Formula; Space group; Method; Result
C6H12F6O8S4Sr; No. 15; hybrid DFT (HSE06); "calculated minimum direct band gap 6.91 eV; calculated SOC-corrected band gap 6.91 eV"
silver cobalt rhodium fluoride (AgCoRhF6); No. 149; hybrid DFT (HSE06); calculated minimum direct band gap 3.75 eV
SrZnOTe; No. 62; hybrid DFT (HSE06); "calculated minimum direct band gap 2.83 eV; calculated SOC-corrected band gap 2.69 eV; calculated smallest direct gap including spin–orbit coupling (SOC) 2.69 eV"
lithium manganese neptunium sulfide (LiMnNpS4); No. 15; hybrid DFT (HSE06); calculated minimum direct band gap 0.97 eV
cesium platinum phosphide (Cs2PtP2); No. 63; hybrid DFT (HSE06); "calculated minimum direct band gap 1.71 eV; calculated SOC-corrected band gap 1.46 eV; calculated smallest direct gap including spin–orbit coupling (SOC) 1.67 eV"
copper iron oxide (CuFeO3); No. 148; hybrid DFT (HSE06); calculated minimum direct band gap 1.82 eV
Cs2HPO4·2H2O; No. 14; hybrid DFT (HSE06); "calculated minimum direct band gap 6.55 eV; calculated SOC-corrected band gap 6.54 eV"
Ba3V2S7; P63; hybrid DFT (HSE06); calculated minimum direct band gap 1.73 eV